Computed values

wurtzite GaN in P63mc, B on Ga's site next to a vacancy of N, charge +1, atom: N with 1 B at 1.53 Å and 3 Ga at 2.03 to 2.04 Å, 1.5 Å from the defect by PBEsol ΔSCF on r2SCAN geometries (remark: such values missed their lab check) => change in nitrogen 1s binding energy from its perfect-crystal value 0.85 eV